| Compound | Symmetry | Case | Theory | Cell volume per atom [Å³ per atom] |
|---|---|---|---|---|
| AuInSn | Cm | +1% biaxial strain in the (001) plane | MACE-MPA-0 (machine-learned potential) | 25.8 |